HSE06 predicts that Pb replacing In in orthorhombic InLaPo2 [Amm2] (1 in 6) (remark: doubtful: it includes the strain energy of another functional's geometry) has an energy of substitution of 0.7 eV.
r2SCAN+SOC predicts that Al replacing Sn (site 5 of 5) in rhombohedral Sn5Ni5NbZr4 [R3m] (1 in 15) (remark: doubtful: it includes the strain energy of another functional's geometry) has an energy of substitution of 0.1 eV.